Simulation summary

At the ωB97M-V//ωB97X-D3(BJ) level, gaseous MoCp(NO) (name: (cyclopentadienyl)(nitrosyl)molybdenum) (remark: not checked against measurements; a ground state's spin is unsure; spin-contaminated) shows a vertical ionisation energy (VIE) of 6.62 eV, an AIE of 6.42 eV, a vertical electron affinity of 1.03 eV and an adiabatic electron affinity EA_ad of 1.32 eV.
At the r²SCAN+rVV10//rev-vdW-DF2 level, the reaction CH2CH* → CH2* + CH* on Rh(111) (remark: not checked against measurements; the slab's lower magnetic state isn't used) shows a surface reaction energy ΔE, each adsorbate in its own cell of -0.37 eV.
According to HSE06-D3(BJ)//r²SCAN+rVV10, the etch step CH2F2(g) → CH2F (on 1 Ge) + F (on 1 Ge) (CH2F2 breaking its C-F bond) on clean Ge(100)-p(2×2) surface with buckled dimers (simulation cell of 1.28 nm²) (remark: not checked against measurements) has an initial-state adsorption energy Ead (negative for binding) of -0.28 eV and an energy change on forming the product from the separated reactants of -1.50 eV.
According to PBE0-D3(BJ), the gas-phase reaction GeCl3(OEt) → GeCl3(OH) + C2H4 has an imaginary frequency of the transition state (absolute value) of 1552 cm^-1, a transition-state C-H bond length (bond being broken) of 1.292 Å, a transition-state O-C bond length (bond being broken) of 2.061 Å and a r‡(O···H), forming of 1.393 Å.
At the HSE06 + Boltzmann transport with a constant mean free path level, Y5Ir2 in C2/c (r2SCAN structure, axes b < c < a) (remark: the same calculation in r2SCAN missed its lab check) shows a nH(295 K) from the magnitude of the mean Hall coefficient of 5.04 ×10²² cm⁻³ and a carrier Hall mobility normalised to a mean free path of 1 nm at 295 K of 0.327 cm²/(V s).
According to r²SCAN-D4/SMD//B3LYP-D4, neutral Si–Ge bond hydrolysis in SiH₃–GeH₃ (SiGe cluster model) in water (+3 explicit H2O, pure H2O, direct, no adduct) (remark: this method missed its lab check; ωB97M-V's barriers for Ge and SiGe are far above those from measured etch rates) has a Gibbs free energy barrier at 25 °C (largest rise from the reactants or any preceding minimum) of 96.5 kJ/mol and a log10(k_Eyring/s⁻¹) per bond at 25 °C in pure water of -4.1.
According to r²SCAN with semicore states, an O atom (bonded to 2 In and 1 Ga at 1.82 to 2.15 Å) in amorphous In-Ga-Zn-O (In:Ga:Zn = 2:2:1) (defect-free, melt-quenched sample 7) (remark: such values missed their lab check; a learned potential made the glass; the sign means little, as η is near 1) has a NQCC C_Q for ¹⁷O of 4.17 MHz.
According to PBEsol ΔSCF on r²SCAN+rVV10 geometries, a C atom (bonded to 2 C and F; one of 2 alike) of gaseous hexafluorobutadiene (C4F6) (in the isolated-molecule limit) has an EB(C 1s) (E_vac = 0, calibrated to one experimental line) of 294.10 eV and a ΔBE(C 1s) vs. gas-phase CH₄ (reference C bonded to 4 H) of 3.26 eV.
According to r²SCAN on PBEsol geometries, Cl randomly substituted for N in ditungsten nitride (W₂N) in I4₁/amd (N-site fraction 9%, overall site fraction 3.1/100) (remark: a cell changed shape, which a film might not allow) has an approximate relative contribution of tungsten to the PDOS at EF of 94 %, an approximate relative contribution of nitrogen to the PDOS at EF of 5 % and an approximate relative contribution of chlorine to the PDOS at EF of 0.0 %.
According to DFT (r2SCAN), wurtzite GaN alloyed with B at 4.17% of the cation sites ((0001) film, biaxial strain ε = +1%, one quasi-random cation arrangement in a Ga₄₆B₂N₄₈ cell) (remark: not checked against measurements) has an a-axis lattice parameter of 3.189 Å and a unit-cell parameter c of 5.120 Å.
According to r²SCAN+rVV10, one triplet O2 molecule in porous organosilica glass (SiCOH) with Me/Si = 2/3 (simulation cell: Si₂₇C₁₈O₄₅H₅₄) (at the top of the barrier in one periodic cell's bottleneck, closest contact 2.69 Å between O of the gas and H of the glass, opening centred 2.66 Å from the nearest atom of the undisturbed structure) (remark: the glass is a bond-switching model; the search can miss sites where the gas takes an electron or reacts; the top is approximate, as no saddle converged) has a highest harmonic frequency of the guest (host atoms fixed) of 1640 cm^-1, a 2nd highest harmonic normal-mode frequency of the gas species with the glass network fixed of 60 cm^-1, a 3rd highest harmonic eigenfrequency of the guest with the glass immobilised of 40 cm^-1, a 4th highest harmonic frequency of the guest (host atoms fixed) of 40 cm^-1 and a 5th highest harmonic frequency of the guest (host atoms fixed) of 30 cm^-1.
According to r²SCAN ΔSCF on r²SCAN+rVV10 geometries, a Si atom (in C3H9Si; bonded to 3 C, and to O of the surface) of reacted SiMe3Cl (split into C3H9Si (on O) and Cl (on Zn)) on hydroxyl-covered wurtzite-type ZnO(0001) bearing 5.6 bridge-bonded OH groups per square nanometer (adsorbed at a surface density of 0.92 × 10¹⁴ per cm²) (remark: not checked against measurements; the slab has an unscreened polarization field; other products may be lower) has a Si 2p3/2 core-level shift with respect to Si bound to 3 C and Cl in gaseous trimethylchlorosilane of -3.38 eV, an initial-state part of the Si 2p3/2 shift (relative to Si bonded to 3 C and Cl in gaseous SiMe3Cl) of -2.38 eV and a final-state (screening) part of the Si 2p3/2 shift (relative to Si bonded to 3 C and Cl in gaseous SiMe3Cl) of -1.00 eV.
According to r²SCAN+rVV10, Si(110):H, one H on each top Si atom, after substituting F for 7.2 H per nm² (surface area of 1.25 nm² per cell) has an initial-state mean Bader charge of the surface silicon atoms that go on to bond 1 added F of 0.67 e, a mean net atomic charge (Bader) after modification, surface Si with 1 added F neighbours of 0.85 e, a ⟨d(Si–Si)⟩ of the intact back bonds before modification for surface Si bonded to 1 of the added F atoms of 2.346 Å and a post-modification average Si–Si back-bond distance (unbroken bonds) at surface Si sites with 1 added F of 2.350 Å.
According to harmonic transition-state theory on optB88-vdW//rev-vdW-DF2, SiF₃CH₃(ads) → CH₃(ads) + SiF₃(ads) on TaSi₂(101̄2) with Si termination (remark: the same calculation in rev-vdW-DF2 missed its lab check on barriers) has a log10 of the rate constant of the forward reaction in s⁻¹ at 200 °C of -7.4, a log10 of the rate constant of the forward reaction in s⁻¹ at 300 °C of -4.2, a log10 of the rate constant of the forward reaction in s⁻¹ at 400 °C of -1.9, a 300 °C reverse rate constant per site at unit coverages, log10(k/s⁻¹) of -4.6 and a log10 of the reactive sticking coefficient at 300 °C of -16.4.
At the hybrid DFT (HSE06) level, a Ti-for-Si substitution (TiSi) in sinoite (disilicon dinitride oxide) (minimum-energy configuration at every charge state) (remark: not checked against measurements) shows a relaxation volume in charge state 0 of 8.4 Å^3, a strain derivative of the formation energy in charge state 0 under tensile biaxial strain in the (001) plane of -140 meV/% and a formation energy change per unit tensile strain under [100] uniaxial stress, defect charge 0 of -70 meV/%.
According to DFT (r2SCAN), a Ga atom (bonded to 5 O; 2.46 Å from the defect) at interstitial H (charge -1; as a hydroxyl; nearest metals Ga at 2.5 Å, In at 2.6 Å, In at 2.7 Å, Ga at 2.8 Å and In at 3.1 Å) in amorphous In-Ga-Zn-O (In:Ga:Zn = 4:1:1) (remark: such values missed their lab check; a learned potential made the glass; metals trap two of the electrons, and in HSE06 such forms are almost never as stable as charge +1; includes a lasting rearrangement of the glass; the sign means little, as η is near 1) has a ⁷¹Ga QCC (C_Q) of -9.6 MHz and a quadrupolar asymmetry parameter ηQ of 0.99.
At the r²SCAN on HSE06 geometries level, Mg on Si's site next to a vacancy of C in 4H-SiC in P63mc (4H polytype, charge +1, spin 1/2, on the hexagonal site of Si and the quasi-cubic site of C, about C1 symmetry, nucleus: C with 4 Si at 1.88 to 1.89 Å, 2.91 Å from the atom with the most spin, the highest in isotropic coupling's size of 3 such) (remark: in a test radical the isotropic part was over 25% off the all-electron value) shows a carbon-13 contact hyperfine coupling of 15.4 MHz and a b(¹³C) (where A∥ = a + 2b) of 6.19 MHz.
At the HSE06 (relaxed in HSE06) + transition-state theory with r²SCAN prefactors level, V_O defect in amorphous Ga-Zn oxide, Ga/Zn = 5/1 (174-atom cell, configuration 2) (remark: a learned potential made the glass; not checked against measurements) shows a log10 D (cm²/s) at 100 °C, q = +2 of -23.4, a log10 D (cm²/s) at 200 °C, q = +2 of -18.7, a log10 D (cm²/s) at 300 °C, q = +2 of -15.7 and a log10 D (cm²/s) at 400 °C, q = +2 of -13.6.
According to DFT (r2SCAN), an In atom (bonded to 5 O; 3.54 Å from the defect) at an O vacancy (charge +2; the missing O was bonded to 1 In and 3 Zn; nearest metals In at 2.0 Å, Zn at 2.0 Å, Zn at 2.3 Å, Zn at 3.1 Å and Zn at 3.2 Å) in low-density amorphous structure of InGaZnO₄ at 4.75 grams per cubic centimetre (remark: such values missed their lab check, which had only other elements; a learned potential made the glass; the sign means little, as η is near 1) has a C_Q (e²qQ/h) of ¹¹⁵In of -211 MHz and a quadrupolar asymmetry parameter ηQ of 0.96.
At the RPBE level, the Al adatom on Al-terminated D023 Al3Zr(110) (bulk-truncated surface, most stable termination) (remark: the same calculation in r2SCAN missed its lab check on pure metals' adatoms) shows an energy barrier to migration parallel to [1̄10] of 0.76 eV, a diffusion activation energy parallel to [1̄10], including the defect formation energy, for the stoichiometric crystal at 300 °C of 1.05 eV, an activation energy for migration across [1̄10] of 1.12 eV and an activation energy Q for diffusion transverse to [1̄10], formation plus migration, at exact stoichiometry and 300 °C of 1.42 eV.
At the HSE06 on r²SCAN geometries level, an In atom (bonded to 5 O; 3.80 Å from the defect) at interstitial H (charge -1; as H on metal; nearest metals Zn at 1.7 Å, In at 2.0 Å, Zn at 2.5 Å, Ga at 3.1 Å and Zn at 3.1 Å) in amorphous In-Ga-Zn-O (In:Ga:Zn = 1:1:2) (remark: such values missed their lab check, which had only other elements; a learned potential made the glass; usually not the lowest form at this charge; the sign means little, as η is near 1) shows a C_Q (e²qQ/h) of ¹¹⁵In of 194 MHz.
At the HISS level, the vacancy-Sn pair (VO–SnHf) in m-hafnium(IV) oxide (on O bonded to 3 Hf at 2.08 Å on average, magnetization 0 μB per cell at charge +2 and 1 μB per cell at charge +1, not the lowest-energy form at charge +2) (remark: one charge is never the lowest (negative U); such values missed their lab check) shows a lattice relaxation energy in charge state +2, starting from the relaxed structure of charge state +1 of 1.61 eV, a Huang–Rhys factor S for relaxation in charge state +2 from the geometry of charge state +1 of 50, a ħω_eff, charge state q = +2, along the +2/+1 configuration coordinate of 28 meV, a lattice relaxation energy in charge state +1, starting from the relaxed structure of charge state +2 of 1.58 eV, a Huang–Rhys factor S for relaxation in charge state +1 from the geometry of charge state +2 of 49 and a ħω_eff, charge state q = +1, along the +2/+1 configuration coordinate of 28 meV.
According to r²SCAN ΔSCF on r²SCAN+rVV10 geometries, a C atom (bonded to 3 H and C) of intact adsorbed BuPO3H2 on dehydrated a-SiO₂ (strained, exposed Si sites, 1.4 free OH nm⁻²) (adsorbed at a surface density of 0.69 × 10¹⁴ per cm²) (remark: its lab check passed, but had no case like this; one small patch, and a learned potential made the glass; the surface is metastable, as it has a lower form; at best metastable, as a reacted form is lower) has a C 1s binding energy (referenced to the vacuum level of the adsorbate-free surface, calibrated to one measured line) of 290.83 eV.
At the RPBE//rev-vdW-DF2 level, Ru(dmbd)(CO)3 adsorbed on Ru(10-11) (dmbd: 2,3-dimethylbutadiene) (remark: the same calculation in rev-vdW-DF2 missed its lab check; some starts fell apart, so it may be short-lived) shows a surface binding energy of the adsorbate, Eb (negative if bound) of -1.48 eV and an E_form using solid Ru and CH₄, H₂O and H₂ gases as references of 10.71 eV.